Computed values

Compound & Symmetry & Case & Method & Remark & Result \\
\hline
YTi3B8 & P6/mmm & - & MS-B86bl & doubtful: it includes the strain energy of another functional's geometry & mixing energy relative to YB2 and TiB2 in the P6/mmm structure 81.70 meV/atom \\
InAlS2 & Ima2 & - & PET-MAD-S 1.6 (machine-learned potential) & - & incompressibility 35 GPa \\
AsSCl & P63mc & - & PET-MAD-S 1.6+D3(BJ) (machine-learned potential) & - & lowest optical phonon frequency at Γ (imaginary shown as negative) 28.12 cm^-1 \\
Cd6Zn2SSe7 & P3m1 & ε_biax = +4.5% in the (0001) plane & MACE-MPA-0 (machine-learned potential) & - & energy relative to the unstrained structure 26.32 meV/atom; mean in-plane stress (negative in compression) 3.180 GPa \\
LiNi2AsP & Cmcm & - & hybrid DFT (HSE06) & - & volume 13.8 Å³ per atom \\
Zr2PdCu3Al2 & P3m1 & - & MACE-MPA-0 (machine-learned potential) & - & VRH shear modulus G 58.25 GPa; E_VRH 152.1 GPa; c11 205.4 GPa; c12 98.84 GPa; c13 83.67 GPa; c33 229.9 GPa \\
CuC2N2Te2 & P-1 & - & rVV10 & - & lowest optical phonon frequency at Γ (imaginary shown as negative) -33.94 cm^-1 \\
Zr2TaNbGe2 & Immm & -1.5% biaxial strain in the (001) plane & hybrid DFT (HSE06) & - & mean density of states in a window of roughly ±0.2 eV centred on E_F 0.354 states/eV per atom; energy relative to the unstrained structure 9.486 meV/atom; mean in-plane stress (negative in compression) -5.551 GPa \\
HfSiC2 & P63mc & - & PET-OMat-S (machine-learned potential) & - & ΔE_f -0.07 eV atom⁻¹ \\
Cd2ScBiO6 & R3 & - & PBE0+SOC & without LO-TO splitting & maximum zone-center phonon frequency (no LO-TO splitting) 676 cm^-1 \\
CsRbAgCl7 & I-4m2 & - & r²SCAN+D4 & - & highest zone-center phonon frequency of the computed cell 355.6 cm^-1 \\
Zn3InAlSe3S3 & P1 & - & PET-OMat-S (machine-learned potential) & - & incompressibility 40 GPa \\